| Compound | Space group | System | Functional | Remark | Result |
|---|---|---|---|---|---|
| NaLi2BiCl6 | R3 | on the lattice of NaLi2BiBr6 | hybrid DFT (HSE06) | - | lowest ω_opt(Γ) (< 0 if imaginary) 50.36 cm^-1 |
| In₅GaAs₂Sb₄ | P3m1, no. 156 | - | SG4 | without LO-TO splitting | maximum zone-center phonon frequency (no LO-TO splitting) 238 cm^-1 |
| PbMg₂CdZn₂Se₆ | Cm, no. 8 | - | DFT-PBEsol | - | relative permittivity εr (electronic contribution, averaged over directions) 7.240; long-wavelength refractive index n∞ averaged over polarisation directions 2.691 |
| InSnSe3 | P-31m | - | r2SCAN+D3(BJ) | - | lowest ω_opt(Γ) (< 0 if imaginary) 47.52 cm^-1 |